First-principles data

Q: What does r2SCAN meta-GGA give for monoclinic YScO4 (space group Cm) (-0.5% biaxial strain in the (001) plane) (remark: doubtful)?
A: The hole effective mass (harmonic mean over directions) is 1.995 m_0.

Task: estimate the HSE06 hybrid DFT result for trigonal KCrS2O8 (space group P-3) (remark: doubtful).
Answer: hole effective mass (harmonic mean over directions) 6.966 m_0

Q: What does AM05 give for tetragonal KSrSb (space group P4/nmm) (remark: doubtful)?
A: The hole effective mass (harmonic mean over directions) is 0.943 m_0.

Q: What does DFT (PBEsol) give for monoclinic MgHgS2 (space group C2/c) (remark: doubtful)?
A: The hole effective mass (harmonic mean over directions) is 0.910 m_0.

Q: What does r2SCAN meta-GGA give for orthorhombic InGa2Sc3N6 (space group Amm2)?
A: The hole effective mass (harmonic mean over directions) is 0.249 m_0.

Task: estimate the r2SCAN meta-GGA result for tetragonal LaInOSe2 (space group P4/nmm).
Answer: hole effective mass (harmonic mean over directions) 0.582 m_0

Task: estimate the DFT (PBEsol) result for trigonal Na2PtC6N6 (space group P-31m) (+1.5% biaxial strain in the (0001) plane, other dimensions held) (remark: doubtful).
Answer: hole effective mass (harmonic mean over directions) 4.060 m_0

Task: estimate the r²SCAN+D3(BJ) result for montroydite (HgO) (space group Pnma) (+1.5% uniaxial strain along [100], other dimensions held).
Answer: hole effective mass (harmonic mean over directions) 1.249 m_0, E(ε) − E(0) 1.215 meV per atom and axial stress under uniaxial loading (tensile positive) 1.962 GPa

Q: What does r2SCAN meta-GGA give for La2Ti2O5Se2 (space group I4/mmm)?
A: The hole effective mass (harmonic mean over directions) is 0.576 m_0 and the median optical excitation energy is 5.366 eV.

Q: What does AM05 give for monoclinic Cd6S2SeTe3 (space group Cm) (+2% biaxial strain in the (001) plane)?
A: The hole effective mass (harmonic mean over directions) is 0.168 m_0, the E(ε) − E(0) is 3.970 meV per atom and the mean in-plane normal stress in the tension-positive convention is 1.030 GPa.

Q: What does r2SCAN meta-GGA give for hexagonal CsHF2 (space group P63/mmc) (remark: doubtful)?
A: The hole effective mass (harmonic mean over directions) is 4.724 m_0.

Task: estimate the DFT (PBEsol) result for tetragonal SiO2 (space group I41/amd) (remark: doubtful).
Answer: hole effective mass (harmonic mean over directions) 2.459 m_0

Task: estimate the vdW-DF-cx result for SrZn7O8 (space group P3m1) (on the lattice of CaZn7O8).
Answer: hole effective mass (harmonic mean over directions) 0.657 m_0

Task: estimate the rev-vdW-DF2 result for triclinic ICl3 (space group P-1) (at 0.5 GPa).
Answer: hole effective mass (harmonic mean over directions) 2.053 m_0

Q: What does DFT (PBEsol) give for rhombohedral Ga2AlB2P5 (space group R3m)?
A: The hole effective mass (harmonic mean over directions) is 0.354 m_0.

Task: estimate the rSCAN result for rhombohedral La2NiHgO6 (space group R-3).
Answer: hole effective mass (harmonic mean over directions) 1.124 m_0

Q: What does vdW-DF2 give for trigonal SnSc4Te7 (space group P-3m1)?
A: The hole effective mass (harmonic mean over directions) is 0.509 m_0.

Task: estimate the r2SCAN meta-GGA result for orthorhombic AgAlSe2 (space group Pna21).
Answer: hole effective mass (harmonic mean over directions) 0.556 m_0

Task: estimate the TASK result for tetragonal BeAu2F4 (space group I-42m).
Answer: hole effective mass (harmonic mean over directions) 1.423 m_0

Task: estimate the HSE06 hybrid DFT result for zircon-type YbAsO4 (+1.5% uniaxial strain along [001]) (remark: doubtful).
Answer: hole effective mass (harmonic mean over directions) 2.693 m_0

Q: What does r2SCAN meta-GGA give for monoclinic MgZn3Hg2Te6 (space group C2) (+1.6% biaxial strain in the (001) plane)?
A: The hole effective mass (harmonic mean over directions) is 0.196 m_0, the E(ε) − E(0) is 2.502 meV per atom and the mean in-plane normal stress in the tension-positive convention is 0.789 GPa.

Q: What does mTASK give for Mg2GeO4 (space group I4/mmm) (at 16 GPa)?
A: The hole effective mass (harmonic mean over directions) is 1.167 m_0.

Q: What does r2SCAN meta-GGA give for orthorhombic Ba2ScBiSn2O9 (space group Cmmm) (remark: doubtful)?
A: The hole effective mass (harmonic mean over directions) is 1.484 m_0.

Task: estimate the DFT-LDA result for beta-O (-1% biaxial strain in the (0001) plane) (remark: doubtful).
Answer: hole effective mass (harmonic mean over directions) 3.018 m_0

Q: What does HISS give for monoclinic Ba2MnP2O8 (space group C2/m)?
A: The hole effective mass (harmonic mean over directions) is 1.746 m_0 and the maximum local spin moment is 4.375 Bohr magnetons.

Task: estimate the mBEEF result for orthorhombic CSe2 (space group Cmce) (at 3 GPa).
Answer: hole effective mass (harmonic mean over directions) 0.513 m_0

Task: estimate the MS-B86bl result for hexagonal Kr (space group P63/mmc) (at 4 GPa).
Answer: hole effective mass (harmonic mean over directions) 1.427 m_0

Task: estimate the rev-vdW-DF2 result for PdSiSe3 (space group C2/m) (-1% uniaxial strain along [100]).
Answer: hole effective mass (harmonic mean over directions) 1.427 m_0, E(ε) − E(0) 0.210 meV per atom and axial stress under uniaxial loading (tensile positive) -0.252 GPa

Task: estimate the DFT-LDA result for triclinic C16H10CdN4O2 (space group P-1).
Answer: hole effective mass (harmonic mean over directions) 2.520 m_0

Task: estimate the DFT (PBEsol) result for trigonal MgZn5S3Te3 (space group P3m1) (+1.5% uniaxial strain along [11-20]).
Answer: hole effective mass (harmonic mean over directions) 0.242 m_0, E(ε) − E(0) 1.041 meV per atom and axial stress under uniaxial loading (tensile positive) 0.996 GPa

Task: estimate the DFT-LDA result for cubic Ne (space group Fm-3m) (remark: doubtful).
Answer: hole effective mass (harmonic mean over directions) 3.849 m_0

Q: What does DFT (PBEsol) give for orthorhombic BaSr3Ti4O12 (space group Amm2) (remark: doubtful)?
A: The hole effective mass (harmonic mean over directions) is 1.165 m_0.